With r2SCAN, we obtain for interstitial C at the coincidence interface of Al-terminated θ-CuAl2(001) with TiN(001) (one solute atom per 0.72 nm², matched at 1:4 surface cells, rotated by 0°, TiN strained by 0.3% and 0.3%) (remark: not checked against measurements; an idealized interface, with no sites tried inside the TiN) a segregation energy of the most favorable segregation site, with respect to an interstitial site in bulk CuAl2 (negative for binding) of -0.12 eV.